With HSE06, we obtain for Hf₂Ti₂O [P4/mmm] (uniaxial strain ∥ [110]: +2%) a calculated electronic band gap of 0.00 eV.

With rVV10, we obtain for HfTi₂S₆ [P3̄1m] (biaxially strained by -1.5% in the (0001) plane) (remark: without LO-TO splitting) a highest phonon wavenumber at q = 0 (without LO–TO splitting) of 341 cm-1.

Calculations on Mg₅ZnO₆ [P4/mmm] (P = 3 GPa) with r²SCAN0 yield a calculated electronic band gap of 6.05 eV.

Calculations on wurtzite gallium nitride [P6₃mc] with PBEsol yield a wavenumber of the lowest-lying optical phonon at the Brillouin zone centre (negative if imaginary) of 137.9 cm-1, an isotropic average of the lattice thermal conductivity tensor at 300 K of 224.1 W/mK, a 300 K lattice thermal conductivity (LTC) transverse to the c axis of 226.1 W/mK, a lattice contribution to the c-axis thermal conductivity at 300 K of 220.0 W/mK and a lattice thermal conductivity (κxx + κyy + κzz)/3 at 300 K with one isotope per element of 303.9 W/mK. Experiment gives it a thermal conductivity of 2.3 W/(cm K) (wurtzite, 298 K), a thermal conductivity of 2 W/(cm K) (single crystal, 1e+18 carriers per cm³, in the basal plane, 298 K, n-type, laser flash) and a thermal conductivity of 2 W/(cm K) (single crystal, 1e+18 carriers per cm³, along c, 298 K, n-type, laser flash).